Calculations on NaK2I3 in I4/mmm with BLYP+SOC (remark: doubtful: it includes the strain energy of another functional's geometry) yield an energy of formation of -1.5 eV per atom.

Calculations on monoclinic ordered PtTe0.25S0.75 in Pm, No. 6 with optB86b-vdW (remark: doubtful: it includes the strain energy of another functional's geometry) yield an energy of formation of -0.2 eV per atom.

Calculations on cubic Hf3ScN4 in Pm-3m, No. 221 with GGA-PBEsol yield a volume of 11 Å³ per atom.

With GGA-PBEsol, we obtain for orthorhombic Y2SSe2 in Immm, No. 71 (+1.5% (100) biaxial strain) a volume of 27 Å³ per atom.

With RPA@r2SCAN, we obtain for tetragonal ordered Sc0.5In0.5N in P4/nmm, No. 129 an energy of formation of -1.0 eV per atom.

Calculations on RbKCaPbO4 in P2/m with DFT-LDA yield a computed band gap of 1.0 eV.

With GGA-PBEsol, we obtain for HfGeN2O in I4mm an elastic constant C44 of 16.84 GPa and a Poisson's ratio (Hill average) of 0.394.

Calculations on orthorhombic HfNa2Li2Te4 in C222, No. 21 with r2SCAN meta-GGA (remark: doubtful) yield a hole mass (harmonic mean over directions) of 2.702 m_e.

With rSCAN, we obtain for B2NP in P-4m2 (+2% biaxial strain in the (001) plane) a computed smallest direct gap of 0.714 eV.

Calculations on cubic SnCuPdHf in F-43m, No. 216 with BLYP yield a volume of 18 Å³ per atom.

With r2SCAN meta-GGA, we obtain for Fe4Ir in I4/m a net moment of 2.4 μB per atom.

With r2SCAN meta-GGA, we obtain for tetragonal TaMgSb in P4/nmm, No. 129 a density of states within about 0.2 eV of the Fermi level of 0.621 states/eV per atom, a Drude plasma energy (mean over directions) of 2.399 eV, a Drude plasma energy (in the basal plane) of 2.721 eV, a Drude plasma energy (along c) of 1.569 eV, a resistivity times mean free path, ρλ (mean over directions) of 24.28 10⁻¹⁶ Ω m² and a resistivity times mean free path, ρλ (in the basal plane) of 19.30 10⁻¹⁶ Ω m².

With GGA-PBEsol, we obtain for monoclinic CdZn2HgSSe3 in Cm, No. 8 (+0.75% (001) biaxial strain) an energy relative to the unstrained cell of 0.637 meV/atom and a mean in-plane stress, positive in tension of 0.557 GPa.

With MACE-MPA-0 (machine-learned potential), we obtain for ZnIn2GeO6 in R3 a volume of 12 Å³ per atom.

With OFR2, we obtain for Ni3PtN in Pm-3m an energy of formation of -0.1 eV per atom.

With HSE06+D3, we obtain for monoclinic ordered SiSe1.5S0.5 in P2_1, No. 4 a density of 3.371 g/cm³, a mean distance to the nearest neighbour of 2.202 Å, a lattice constant a of 6.033 Å, a lattice constant b of 8.284 Å, a lattice constant c of 6.558 Å and a β of the conventional cell of 102.3 °.

Calculations on monoclinic TiAg3F7 in Cm, No. 8 with r2SCAN meta-GGA yield a mean electron mass of 0.74 electron masses.

Calculations on trigonal Ti3S5O in P31m, No. 157 with rVV10 yield an energy of formation of -1.7 eV per atom.

With DFT-LDA, we obtain for SiIn in Cm (on the lattice of SiSn) (remark: doubtful) a density of states within about 0.2 eV of the Fermi level of 0.398 states/eV per atom.

Calculations on NiAu4Cd in P4/mmm with r2SCAN+rVV10 yield a volume of 16 Å³ per atom.

Calculations on Pt2IrCu3 in P4/mmm with r2SCAN+D3(BJ) yield a volume of 13 Å³ per atom.

Calculations on rhombohedral Zn4MgS3Se2 in R3m, No. 160 with optB88-vdW+U yield a volume of 22 Å³ per atom.

Calculations on tetragonal AlMn3Cr2 in P4/mmm, No. 123 with HSE06 hybrid DFT (remark: without LO-TO splitting) yield a top optical phonon of 442 cm⁻¹.

Calculations on orthorhombic MgTe2 in Pnnm, No. 58 with HSE06 hybrid DFT (remark: without LO-TO splitting) yield a top optical phonon of 228 cm⁻¹.

With r2SCAN meta-GGA, we obtain for rhombohedral CdLiP in R-3m, No. 166 (remark: doubtful) a mean electron mass of 0.15 electron masses.

When Ga0.5Al0.5Sb (alloy, F-43m) is measured, the Knoop hardness is 335 kgf/mm² (polycrystal). Calculations on monoclinic ordered Ga0.5Al0.5Sb in P2/m, No. 10 with PET-OMAD-S (machine-learned potential) yield a shear modulus (Hill average) of 25.58 GPa, a Young's modulus (Hill average) of 64.85 GPa, a Poisson's ratio (Hill average) of 0.267, a Vickers hardness (empirical estimate) of 3.863 GPa, a longitudinal speed of sound in a polycrystal of 4.088 km/s and a transverse speed of sound in a polycrystal of 2.304 km/s.

Calculations on cubic Zn2AuHf in F-43m, No. 216 (in the unit cell of HfPdZn2) with GGA-PBEsol yield a density of states within about 0.2 eV of the Fermi level of 0.316 states/eV per atom, a mean Fermi velocity of 7.192 10⁵ m/s, a Drude plasma energy (mean over directions) of 5.574 eV and a resistivity times mean free path, ρλ (mean over directions) of 12.58 10⁻¹⁶ Ω m².

Calculations on triclinic Ti2Ag4S2Te3Se in P1, No. 1 with GGA-PBEsol yield a volume of 24 Å³ per atom.

Calculations on tetragonal ZnAu2GeS4 in I-42m, No. 121 with r2SCAN meta-GGA yield an energy of formation of -0.3 eV per atom.

With GGA-PBEsol, we obtain for cubic Al2RuTi in F-43m, No. 216 (under an applied pressure of 8 GPa) a lowest optical phonon at the zone centre (negative if imaginary) of 212.4 cm⁻¹, a mean lattice thermal conductivity at 300 K of 18.93 W/(m K) and a mean lattice thermal conductivity at 300 K with a single isotope of each element of 19.61 W/(m K).

With GGA-PBEsol, we obtain for orthorhombic PtScMg in Cmcm, No. 63 a lowest optical phonon at the zone centre (negative if imaginary) of 67.71 cm⁻¹.

Calculations on orthorhombic PbCd4S3Se2 in Imm2, No. 44 with r2SCAN meta-GGA yield a density of 5.286 g/cm³, a mean distance to the nearest neighbour of 2.595 Å, a lattice constant a of 4.277 Å, a lattice constant b of 21.86 Å, a lattice constant c of 6.123 Å and a mean distance from the Pb site to its 4 nearest neighbours of 2.848 Å.